Calculations on a Ge atom occupying a P lattice site in alpha-ZnP<sub>2</sub> (8b position, fractional coordinates 0.18, 0.7, 0.44) with r²SCAN with HSE06 band edges yield a transition level above valence band (+1/0) of 0.35 eV, a transition level below conduction band (+1/0) of 1.80 eV, a transition level above valence band (0/-1) of 0.86 eV and a transition level below conduction band (0/-1) of 1.28 eV.